DFT results

* clean (100)-oriented MgO surface, C atom (in C2H6N; bonded to 3 H and N; one of 2 alike) of the adsorbed product of the step SiMe3(NMe2) → SiMe3* + NMe2*, surface concentration Γ = 0.71 nm⁻²: HSE06 ΔSCF on r2SCAN+rVV10 geometries (remark: not checked against measurements; the product may have lower forms) EB(C 1s) − EB(C 1s of C bonded to 3 H and one N in SiMe3(NMe2) gas) -2.27 eV
* amorphous InGaZnO4 with a low mass density of 5.24 g cm⁻³, In atom (bonded to 5 O at 2.06 to 2.36 Å), no defects, quench #3: r2SCAN with semicore states (remark: such values missed their lab check, which had only other elements; a learned potential made the glass) ¹¹⁵In quadrupolar coupling constant C_Q 230 MHz
* non-crystalline In-Zn oxide of metal composition In:Zn = 1:3, O atom (bonded to 2 In and 2 Zn at 2.06 to 2.20 Å), no defects, quench #1: r2SCAN with semicore states (remark: such values missed their lab check; a learned potential made the glass) ¹⁷O QCC (C_Q) -3.57 MHz
* amorphous mixed oxide of indium, gallium and zinc in the atomic proportions 10:1:1, O atom (bonded to 2 In and 1 Ga; 3.94 Å from the defect) at an O vacancy (charge 0; the missing O was bonded to 3 In; nearest metals In at 1.7 Å, In at 2.1 Å, In at 2.1 Å, In at 3.1 Å and In at 3.6 Å): DFT-r2SCAN (remark: not checked against measurements; a learned potential made the glass; with the core hole its sign may differ) initial-state O 1s core-level binding energy shift relative to the O average in the defect-free film -0.45 eV, initial-state contribution to the O 1s binding energy shift, referenced to the same atom with no defect present 0.04 eV
* the reaction CH3CH2CH2* → CH3CHCH2* + H* on Ru(10-15): optB88-vdW//rev-vdW-DF2 (remark: the same calculation in rev-vdW-DF2 missed its lab check) reaction barrier measured from the adsorbed reactant 0.08 eV
* W(001)/Hf0.5Zr0.5O2 (orthorhombic)/W(001) + 6.0 O/nm², W atom (bonded to 1 H at 1.97 Å, 2 O at 2.00 to 2.60 Å and 6 W at 2.68 to 3.29 Å; bonded to the added H; in the electrode's outer plane that the polarization points towards) at H on O's site (1.1 Å outside the electrode's outer plane that the polarization points towards) in a stack: LAK ΔSCF on r2SCAN geometries (remark: atoms' shifts narrowly missed their lab check; one small model of the interface; the stack has a lower, rebuilt form; includes a wider rearrangement of the stack) W 4f7/2 core-electron binding energy (CEBE) from the Fermi level, with one-line calibration to experiment 31.37 eV, W 4f XPS peak shift on the binding-energy scale, measured from the mean position inside the defect-free electrode 0.33 eV
* gaseous AsHF2, name: difluoroarsine: ωB97M-V//ωB97X-D3(BJ) As 4p AO contribution to the ionized MO (vertical ionization) 40 %, F 2p AO contribution to the ionized MO (vertical ionization) 24 %, H 1s AO contribution to the ionized MO (vertical ionization) 17 %, As 4s AO contribution to the ionized MO (vertical ionization) 16 %, r_rms (ionized orbital, vertical ionization) 1.6 Å
* reaction of [Zn(H2O)6]²⁺ with C2H4NO2⁻ in water to give [Zn(C2H4NO2)(H2O)4]⁺ and 2 H2O, ligand, in any protonation state: glycinate: r2SCAN-D4/SMD//B3LYP-D4 with no outer waters (remark: the same calculation in ωB97M-V/SMD missed its lab check; the method's mean absolute error on like measurements is 8.8 log units) log10 of the association constant at 25 °C 12.6
* rutile MgF2 (space group P42/mnm), substitutional lithium impurity at the magnesium site: DFT-HSE06 nearest-neighbour distance dNN of Li (neighbour: F), charge 0 1.80 Å, Li dopant offset from the lattice site at q = 0 0.27 Å
* monoclinic ZrO2 (space group P21/c), Ge on Zr's site, net spin 0 μB at charge 0 and 1 μB at charge -1: DD-r2SCAN (remark: one charge is never the lowest (negative U); from an extrapolated curve; such barriers missed their lab check, and real ones can be far lower) classical electron trapping barrier from configuration-coordinate potential energy curves, defect charge 0 before capture 0.01 eV, ΔEb for e⁻ capture (Marcus), initial charge state 0 0.01 eV
* alpha-quartz GeO2 (space group P3121), Fe on Ge's site: DD-RSH-CAM (remark: less sure for a partly filled d or f shell; the host's gap may be too wide; this method missed its lab check) (0/1+) CTL above the VBM 2.63 eV, donor ionization energy (0/1+) 6.04 eV, acceptor ionization energy (1-/0) 3.56 eV, (1-/0) CTL below the CBM 5.10 eV
* non-crystalline In-Ga oxide of metal composition In:Ga = 1:1, O atom (bonded to 3 Ga; 2.54 Å from the defect) at an O vacancy (charge +2; the missing O was bonded to 2 In and 1 Ga; nearest metals In at 2.2 Å, In at 2.2 Å, Ga at 2.3 Å, Ga at 3.5 Å and Ga at 3.5 Å): LAK on r2SCAN geometries (remark: such values missed their lab check; a learned potential made the glass) ¹⁷O QCC (C_Q) 4.86 MHz
* S substitutional at the Pt site of freestanding single-layer 1T-PtS2: DFT-HSE06 (remark: such sites, shapes and spins missed their lab check) net spin magnetic moment (q = +2) 0.0 μ_B, net spin magnetic moment (q = +1) 1 μ_B, net spin magnetic moment (q = 0) 0.0 μ_B, net spin magnetic moment (q = -1) 1 μ_B
* IrO3/Ir(111): optB88-vdW//rev-vdW-DF2 (remark: the same calculation in rev-vdW-DF2 missed its lab check on binding energies) Gibbs free energy change on adsorption (harmonic) at 200 °C and 10 Pa -1.72 eV, Gibbs free energy change on adsorption (harmonic) at 300 °C and 10 Pa -1.44 eV, Gibbs free energy change on adsorption (harmonic) at 400 °C and 10 Pa -1.16 eV
* outward diffusion of C at the Rh(110) surface, 1.6 C atoms/nm², from its most stable site 2.15 to 4.3 Å deep to that up to 2.15 Å deep: r2SCAN+rVV10 + harmonic transition-state theory on rescaled rev-vdW-DF2 geometries and vibrations log10 k (k in s⁻¹) at 200 °C -3.8, log10 k (k in s⁻¹) at 300 °C -0.9, log10 k (k in s⁻¹) at 400 °C 1.2
* amorphous HfO2 with 6.7 OH per nm², methoxo(methyl)bis(methylcyclopentadienyl)hafnium adsorbed on a full inhibitor layer of bis(dimethylamino)dimethylsilane (bound by SiMe2(NMe2)2 + H* → SiC4H12N* + C2H7N; 1.7 per nm²), 1.19 nm² cell: r2SCAN+rVV10 (remark: not checked against measurements; one patch of a glass that a learned potential made) non-dissociative adsorption energy (negative if bound) -0.70 eV